Calculated properties

| Crystal | Space group | Case | Functional | Remark | Result |
|---|---|---|---|---|---|
| inverse Heusler Fe2CoSi | F-43m | +1% biaxial strain in the (001) plane | PBEsol | - | calculated density 7.739 g/cm^3; average nearest-neighbor distance 2.402 Å; minimum first-shell distance around Co 2.402 Å; maximum first-shell bond length around cobalt 2.402 Å; lattice strain Δd/d_0 of the (001) planes -1.264 % |
| AlBN2 | P21/m, #11 | - | vdW-DF-C09 | - | density of electronic states g(E) within roughly 0.2 eV on either side of the Fermi level 0.175 states/eV per atom |
| K2ZrF6 | P-62m | - | r2SCAN | - | bulk modulus 59 GPa |
| Hf4NbS8Te2 | P3m1 | - | HSE06 | - | density of electronic states g(E) within roughly 0.4 eV on either side of the Fermi level 0.257 states/eV per atom |
| Cu2MnHfS4 | I-42m, #121 | -1% biaxial strain in the (010) plane | LC-ωPBE | - | magnetization M 0.0 μ_B/atom |
| InBiSe2 | R3m, #160 | +1.5% uniaxial strain along [1-100], other dimensions held | TASK | - | calculated VBM–CBM gap 0.8 eV |
| CuNi5Mn2 | I4/mmm, #139 | - | r2SCAN | - | volume per atom 11 Å3/atom |
| WRu8 | I4/mmm | - | PBEsol | without LO-TO splitting | highest optical phonon frequency at Γ 232 cm-1 |
| Co5Ga4Al | P4/mmm, #123 | +1.5% uniaxial strain along [110], other dimensions held | r2SCAN | doubtful: the average over energy may be far from the value at the Fermi level itself, and can even change the other way | density of electronic states g(E) within roughly 0.2 eV on either side of the Fermi level 0.569 states/eV per atom |
| PbCa3O4 | Pm-3m, #221 | - | SCAN+rVV10 | - | calculated VBM–CBM gap 1.1 eV |
| C7H3F2N | P21/m, #11 | at 2 GPa | rVV10 | doubtful | m_h* (harmonic average over directions) 2.521 mₑ |
| Cs2ScI5 | P4/mmm, #123 | +1.5% uniaxial strain along [001] | MS-PBEl | - | conduction-band effective mass 3.26 mₑ |